Simulation summary

Task: estimate the BSE on r²SCAN result for trigonal Ga3SiCN3 (P3m1).
Answer: C K-edge linear dichroism 1.50 Mb and energy of the first C K-edge peak below the conduction band minimum (BSE) -2.3 eV

Task: estimate the BSE on r²SCAN result for monoclinic Sr3La(CN2)2F5 (Cm).
Answer: C K-edge linear dichroism 14.20 Mb and energy of the first C K-edge peak below the conduction band minimum (BSE) 3.2 eV